Formula & Case & Theory & Remark & Result \\
\hline
silanol-terminated SiO$_2$ (α-cristobalite, (101) face) with 4.9 single ≡Si–OH sites per nm² & surface O atom (bonded to Si, and to Hf of the adsorbate; 0.2 Å above the adsorbate-free surface's top heavy atom) beside the adsorbed product of the step O-Hf(MeCp)2(OMe)* + H → O-Hf(MeCp)2* + MeOH (earlier: Hf(MeCp)2Me(OMe) binds at O-H and loses Me as CH4), coverage 0.61 per nm² & PBEsol ΔSCF on r2SCAN+rVV10 geometries & its lab check passed, but had no case like this; the product may have lower forms & O 1s BE (vs. E$_{vac}$ of the adsorbate-free surface, one-point calibration to experiment) 536.49 eV; O 1s binding energy shift relative to the substrate peak -1.46 eV \\
amorphous HfO2 with 6.7 OH per nm² & surface O atom (bonded to O and 3 Hf; 4.6 Å below the adsorbate-free surface's top heavy atom; one of 2 alike) beside reacted XeF2 (split into Xe (with no bond to the surface) and 2 × F (on Hf)), coverage 0.84 per nm² & r2SCAN ΔSCF on r2SCAN+rVV10 geometries & its lab check passed, but had no case like this; one small patch, and a learned potential made the glass; other products may be lower; less sure, as electrons probably drifted into a level that the hole pulls down & O 1s BE (vs. E$_{vac}$ of the adsorbate-free surface, one-point calibration to experiment) 536.78 eV; O 1s binding energy shift relative to the substrate peak 2.43 eV; relaxation contribution to the O 1s chemical shift with respect to the substrate peak 0.04 eV \\